Simulation summary

compound; symmetry; case; theory; result
NbPt2Rh2TiZn2; C222; -; PBEsol+SOC; near-Fermi-level density of states (DOS, window half-width ≈ 0.2 eV) 0.379 states/eV per atom
Ru2CuNi; Pmm2; -; LDA; "near-Fermi-level density of states (DOS, window half-width ≈ 0.2 eV) 0.919 states/eV per atom; Fermi-surface average of v_F 3.493 10⁵ m/s"
CuHLi; P4/mmm; -; r²SCAN; "near-Fermi-level density of states (DOS, window half-width ≈ 0.2 eV) 0.222 states/eV per atom; Fermi-surface average of v_F 8.502 10⁵ m/s; unscreened plasma energy averaged over polarisation directions 6.966 eV; basal-plane Drude plasma energy ħω_p 7.341 eV; Drude plasma frequency for light polarized along c 6.146 eV; (ρλ)_avg over directions 9.192 10⁻¹⁶ Ω m²"
AgCu5; P4/mmm; -; GGA-PBEsol; "near-Fermi-level density of states (DOS, window half-width ≈ 0.2 eV) 0.301 states/eV per atom; Hill-averaged shear modulus G_H 49.69 GPa; VRH-averaged elastic modulus E 134.8 GPa; C11 233.8 GPa; C12 93.85 GPa; C13 144.3 GPa"
Al4CuTi; Cmmm; -; HSE; near-Fermi-level density of states (DOS, window half-width ≈ 0.2 eV) 0.324 states/eV per atom
AgAuSr; P-6m2; -; GGA-PBEsol; "near-Fermi-level density of states (DOS, window half-width ≈ 0.2 eV) 0.337 states/eV per atom; Fermi-surface average of v_F 7.383 10⁵ m/s; Hill-averaged shear modulus G_H 18.55 GPa; VRH-averaged elastic modulus E 49.73 GPa; C11 104.7 GPa; C12 74.71 GPa"
Ba2FeO3; Immm; -; optB86b-vdW; "near-Fermi-level density of states (DOS, window half-width ≈ 0.2 eV) 0.351 states/eV per atom; spin polarization ratio near the Fermi energy -67.29 %; largest single-site spin moment (m_max) 2.392 Bohr magnetons"
Hf4NO; Cmmm; -; r²SCAN; "near-Fermi-level density of states (DOS, window half-width ≈ 0.2 eV) 0.369 states/eV per atom; unscreened plasma energy averaged over polarisation directions 3.735 eV; (ρλ)_avg over directions 17.73 10⁻¹⁶ Ω m²"
ordered AlP0.75As0.25; R-3m; -; GGA-PBEsol; "near-Fermi-level density of states (DOS, window half-width ≈ 0.2 eV) 0.301 states/eV per atom; Hill-averaged shear modulus G_H 53.20 GPa; VRH-averaged elastic modulus E 136.0 GPa; C11 170.8 GPa; C12 64.22 GPa; C13 73.11 GPa"
gray tin (tin); -; -1% biaxial strain parallel to (110); mBEEF; "near-Fermi-level density of states (DOS, window half-width ≈ 0.2 eV) 0.043 states/eV per atom; elastic strain energy 2.697 meV per atom; mean in-plane stress σ_∥ (positive = tensile) -1.044 GPa"
FeHgNNi2; P4/mmm; in the FeNi2ZnN lattice; LDA (VWN); "near-Fermi-level density of states (DOS, window half-width ≈ 0.2 eV) 0.902 states/eV per atom; spin polarization ratio near the Fermi energy -20.34 %; largest single-site spin moment (m_max) 1.668 Bohr magnetons"
AsFe3Pt3Sb2; P-6; -; r²SCAN+rVV10; "near-Fermi-level density of states (DOS, window half-width ≈ 0.2 eV) 0.629 states/eV per atom; spin polarization ratio near the Fermi energy -38.36 %; largest single-site spin moment (m_max) 2.974 Bohr magnetons"
Au6SbSn; Fm-3m; -; GGA-PBEsol; "near-Fermi-level density of states (DOS, window half-width ≈ 0.2 eV) 0.338 states/eV per atom; Hill-averaged shear modulus G_H 5.89 GPa; VRH-averaged elastic modulus E 17.41 GPa; C11 144.7 GPa; C12 123.9 GPa; C44 3.96 GPa"
CoSiTa4; I422; -; HSE; near-Fermi-level density of states (DOS, window half-width ≈ 0.2 eV) 0.711 states/eV per atom
Al2Ir; Pmmm; -; GGA-PBEsol; "near-Fermi-level density of states (DOS, window half-width ≈ 0.2 eV) 0.316 states/eV per atom; Hill-averaged shear modulus G_H 85.79 GPa; VRH-averaged elastic modulus E 221.9 GPa; polycrystalline Poisson's ratio ν (Hill average) 0.293; isotropic aggregate V_P 5.515 km s⁻¹; S-wave velocity of the polycrystalline material 2.983 km s⁻¹"
CuYZn; Cmcm; -; HISS; near-Fermi-level density of states (DOS, window half-width ≈ 0.2 eV) 0.432 states/eV per atom